We ran HSE06 on N replacing O next to N replacing O (N_O–N_O) in B1 magnesium oxide (charge -1, spin 1/2, about D2h symmetry, nucleus: Mg with 5 O at 2.11 to 2.13 Å and 1 N at 2.12 Å, 2.12 Å from the atom with the most spin, mean of 4 alike) (remark: the isotropic part lacks core polarization) and found that its isotropic ²⁵Mg hyperfine coupling a is -2.92 MHz and its axial ²⁵Mg hyperfine coupling b (A∥ = a + 2b) is -0.83 MHz.